At the TPSS level, orthorhombic K₄Ag₂AsBi (space group Amm2) ((001)-plane biaxial strain: +3%) shows a calculated band gap Eg of 1.09 eV.
At the MACE-MPA-0+D3(BJ) (machine-learned potential) level, InGaAl4N6 (space group P3m1) (+2.4% biaxial strain in the (11-20) plane) shows a volume of 11.8 Å3/atom.
At the rVV10 level, rhombohedral GePb₂C₂ (space group R3m) (at 6 gigapascals) shows a volumetric strain of -10.16 %.
According to PBE, ZrSi2C3 (space group P3m1) (on the lattice of TiSi2C3) has a calculated Eg (direct) of 0.755 eV.
According to PET-OMat-S (machine-learned potential), orthorhombic Ga₄P₂AsSb (space group Amm2) (same cell size and shape as In₄P₂AsSb) has a Voigt–Reuss–Hill shear modulus of 26.89 GPa, a VRH-averaged elastic modulus E of 52.86 GPa, a ν_VRH of -0.017, a longitudinal acoustic velocity (polycrystalline average) of 3.750 km/s, a polycrystalline shear wave velocity of 2.674 km/s and a θD from the mean sound velocity of 278.5 K.
At the PBEsol level, rhombohedral Nb₂Ti₃CN₄ (space group R3m) (+1% uniaxial deformation along [0001]) shows a mean lateral strain ε_lat of -0.295 %.
According to r²SCAN+rVV10, monoclinic MoNbW₂Ge₂Si₆ (space group Pm) ((001)-plane biaxial strain: -2%) has a DOS within ~0.4 eV of EF of 0.208 states/eV per atom.
According to r²SCAN, trigonal CrS₂ (space group P-3m1) ((0001)-plane biaxial strain: +1.6%) has a DOS within ~0.2 eV of EF of 0.484 states/eV per atom, a Fermi-surface average of vF of 4.120 10⁵ m/s, a spin polarisation of the electronic states near the Fermi level of 67.99 % and a maximum local spin moment of 2.592 μB.